## AlNbO$_{4}$ (Pnc2), neutral missing niobium atom, 48-atom host supercell
PBEsol results
net spin moment of the cell: 5 μB
largest spin moment on one atom: 0.938 μB